First-principles data

VSCl (space group C2/m), -0.8% axial strain in the [010] direction by r2SCAN+D3(BJ) => longest S–neighbour distance in the first coordination sphere 2.272 Å, mean transverse strain ε_trans 0.154 %
InGaAs₂ (space group Fd-3m) by GGA-PBEsol => mean density of states in a window of roughly ±0.4 eV centred on EF 0.540 states/eV per atom, energy relative to the P4/mmm ordering -31.56 meV per atom
C₁₆H₁₁BrO (space group P2₁/c) by DFT-LDA => theoretical electronic band gap 1.92 eV
Mo₃Cr₃Ge₂ (space group R32) by r2SCAN meta-GGA => mean density of states in a window of roughly ±0.2 eV centred on EF 0.649 states/eV per atom
BaAl₂ZrO₆ (space group P2₁/c), under 2.5 GPa by r2SCAN meta-GGA => longest Zr–neighbour distance in the first coordination sphere 2.283 Å, dilatation ΔV/V -1.878 %
K2NiF4-type strontium orthotitanate by SevenNet-0 (machine-learned potential) => bulk modulus B0 123 GPa
MoCo₅ (space group Cmmm), in the unit cell of FeCo₅ by GGA-PBEsol => bulk modulus B0 265 GPa
Fe₇Ni (space group Pmmm) by PET-OMat-S (machine-learned potential) (remark: without LO-TO splitting) => highest optical phonon frequency at Γ 303 1/cm
cesium hexafluoroosmate(V) (space group R-3m), -0.5% axial strain in the [1-100] direction by AM05 (remark: doubtful) => average electron effective mass 5.36 m_e
TiCoPtAl (space group P4₂22) by MS-PBEl => mean density of states in a window of roughly ±0.4 eV centred on EF 0.836 states/eV per atom
ScBiO₃ (space group C2/m) by r2SCAN meta-GGA => theoretical electronic band gap 2.64 eV
CuSn (space group I4/mmm) by r2SCAN meta-GGA => mean density of states in a window of roughly ±0.2 eV centred on EF 0.332 states/eV per atom, average Fermi velocity 10.74 10⁵ m/s